First-principles data

triclinic Ge$_{7}$Si$_{25}$ (P1, #1), V$_{\mathrm{Si}}$ defect, 1a site at x = 0.87, y = 0.88, z = 0.13, growth conditions giving the lowest defect formation energy / r2SCAN with HSE06 band edges (remark: further charges may be stable) / defect formation energy of the -1 charge state for E$_{F}$ at the valence band edge 3.88 eV / defect formation energy of the -2 charge state for E$_{F}$ at the valence band edge 4.76 eV / defect formation energy of the -3 charge state for E$_{F}$ at the valence band edge 6.17 eV
YSeF (P21/m), Se on F's site, site 2e at 0.55 0.25 0.04 / r2SCAN with HSE06 band edges / (1+/1−) defect level above the top of the valence band 1.26 eV / (1+/1−) defect level below the bottom of the conduction band 1.79 eV
orthorhombic GeSiF$_{6}$ (Fmmm, #69) / r2SCAN+rVV10 / monolayer electron affinity χ 3.48 eV / vertical distance between the top and bottom atoms of a layer 2.36 Å / repeat distance per layer in the bulk 5.02 Å / minimum interlayer atom–atom distance 2.77 Å
tetragonal Ba$_{2}$CoAuN (110) (P4/mmm, #123), terminated by a half-occupied layer of Ba over CoAuN / r2SCAN meta-GGA / out-of-plane displacement of outer barium atoms (positive away from the slab centre) -0.22 Å
Ca5Si2N6 (C2/m), interstitial Si / r2SCAN with HSE06 band edges / ZPL position for hole capture by a center of charge 0 2.05 eV / relaxation energy for hole capture in charge state 0 0.64 eV / average phonon energy for hole capture in charge state 0 70 meV / lower bound to the Huang-Rhys S factor for hole capture at a centre in charge state 0 9.2 / classical activation energy for non-radiative capture of a hole by the defect with charge 0 0.76 eV / peak photon energy emitted if hole capture by the 0 charge state is radiative 1.40 eV
zinc-blende GaSb (F$\bar{4}$3m, #216), migration of the indium interstitial, q = +1 / r2SCAN meta-GGA / migration energy (E$_{m}$) for three-dimensional transport 1.41 eV
monoclinic SrCa$_{4}$P$_{8}$ (C2/m, #12), V$_{\mathrm{P}}$ defect, Wyck. 4i, x/a = 0.45, y/b = 0, z/c = 0.34 / HSE06 hybrid DFT / (1+/0) defect level above the top of the valence band 1.84 eV / donor ionization energy (1+/0) 0.03 eV
triclinic C$_{14}$H$_{13}$N$_{5}$O$_{5}$ (P$\bar{1}$, #2), V$_{\mathrm{O}}$ defect, 2i, frac. coords. 0.38 0.73 0.93, atomic μ fixed by the host's decomposition phases / r2SCAN+rVV10 with HSE06 band edges (remark: Its formation energy is below zero at every Fermi level, so either the crystal takes up this defect in bulk, or a competing phase that would limit it isn't listed) / energy of defect formation with the Fermi level at the gap centre -0.80 eV